crystal; space group; system; theory; Bader charge on He [e]; He Bader volume [Å^3]
WC; P-6m2; He migration by the interstitial mechanism, at the highest saddle for diffusion along [001], He next to 3 C and 6 W; r2SCAN; -0.18; 2.8